Calculated properties

Crystal	Space group	System	Functional	Remark	Formation energy E_f [eV]
SnSi₆	C2/m	neutral vacant Si site (site 6 of 6), in the tin-rich limit, using a cell of 42 atoms	vdW-DF-cx	doubtful: it includes the strain energy of another functional's geometry	1.64
NbW₄MoC₆	P6̄m2	neutral vacant W site (site 2 of 2), 48-atom cell, chemical potentials of the pure elements	DFT (PBEsol)	-	6.30
CaCoOS	Cmc2₁	neutral H interstitial, 32-atom cell, chemical potentials of the pure elements	BEEF-vdW	doubtful: it includes the strain energy of another functional's geometry	0.85
Ti₅Nb₂Au	I4/mmm	neutral vacant Ti site (next to 8 Ti), 32-atom cell, chemical potentials of the pure elements	TM	doubtful: it includes the strain energy of another functional's geometry	1.62
Zr5Sn3N	P63/mcm	neutral Zr vacancy (8-fold site), 36-atom cell, from the pure elements	DFT (PBEsol)	-	2.00
CdHg3Zn2Te6	Pm	neutral Hg vacancy (site 2 of 3), 24-atom cell, from the pure elements	DFT (PBEsol)	-	1.46
PbBAsO₅	P3₁	neutral vacant O site (site 3 of 5), 24-atom cell, chemical potentials of the pure elements	hybrid DFT (HSE06)	doubtful: it includes the strain energy of another functional's geometry	1.57
Ge₃Sb₂SeTe₅	Cm	neutral Cu interstitial, 33-atom cell, chemical potentials of the pure elements	hybrid DFT (HSE06)	doubtful: it includes the strain energy of another functional's geometry	1.08
ScZn₂	P6̄2m	neutral vacant Sc site, in the scandium-rich limit, using a cell of 27 atoms	r²SCAN+D3(BJ)	-	2.91
BaBr₂F₈	I4̄	neutral vacant F site (site 1 of 4), 44-atom cell, chemical potentials of the pure elements	DFT (PBEsol)	-	2.37
Y₈Si₅As	I4̄	neutral vacant Si site (site 1 of 2), 28-atom cell, chemical potentials of the pure elements	DFT (r2SCAN)	-	2.77
Ti₃CuAl₂	P2/m	neutral Al-on-Cu antisite defect, 24-atom cell, chemical potentials of the pure elements	OFR2	doubtful: it includes the strain energy of another functional's geometry	-0.79
TiWCN	P3	neutral vacant Ti site (site 1 of 3), 36-atom cell, chemical potentials of the pure elements	DFT (r2SCAN)	-	6.92
Sr₂Pd₄P₃Sb	P4̄m2	neutral vacant Pd site (site 3 of 3), 30-atom cell, chemical potentials of the pure elements	DFT (r2SCAN)	-	0.79
W2Mo7Pt3	Pm	neutral Pt-on-W antisite, 24-atom cell, from the pure elements	DFT (r2SCAN)	doubtful: it includes the strain energy of another functional's geometry	-0.95
SnGe2Si4	Imm2	neutral Ge-on-Sn antisite (next to 2 Ge and 2 Si), 28-atom cell, from the pure elements	vdW-DF2	doubtful: it includes the strain energy of another functional's geometry	-0.78
TaWC	P-3m1	neutral Ta vacancy (site 1 of 2), 48-atom cell, from the pure elements	PET-MAD-S 1.6 (machine-learned potential)	-	4.11
CaAu₇	Fm3̄m	neutral Ca-on-Au antisite defect (next to 12 Au), in the calcium-rich limit, using a cell of 32 atoms	MS1	doubtful: it includes the strain energy of another functional's geometry	-2.72
Pt₂Pd₅	C2/m	neutral vacant Pd site (next to 9 Pd and 3 Pt), in the palladium-rich limit, using a cell of 28 atoms	N12	doubtful: it includes the strain energy of another functional's geometry	1.59
ScCoZn	P31m	neutral H interstitial, 27-atom cell, from the pure elements	DFT (r2SCAN)	-	-0.63
Ti₂MoRu	P4/mmm	neutral vacant Ru site, 32-atom cell, chemical potentials of the pure elements	OFR2	doubtful: it includes the strain energy of another functional's geometry	3.26
Ca₆NiAs₂	P6̄2m	neutral Ni-on-As antisite defect, 27-atom cell, chemical potentials of the pure elements	MS-B86bl	doubtful: it includes the strain energy of another functional's geometry	3.23
Mg3Pd4Al	I4/mmm	neutral Pd-on-Mg antisite (14-fold site), 32-atom cell, from the pure elements	mBEEF	doubtful: it includes the strain energy of another functional's geometry	0.96
Ta₂NbVN₄	Pmm2	neutral Nb-on-vanadium antisite defect, 32-atom cell, chemical potentials of the pure elements	r²SCAN-L	doubtful: it includes the strain energy of another functional's geometry	-0.08